Calculations on CH3 adsorbed on Ni(111) with RPBE//rev-vdW-DF2 (remark: the same calculation in rev-vdW-DF2 missed its lab check on binding energies) yield a G_ads (harmonic), 10 Pa, 200 °C of -0.27 eV, a G_ads (harmonic), 10 Pa, 300 °C of -0.03 eV and a G_ads (harmonic), 10 Pa, 400 °C of 0.21 eV.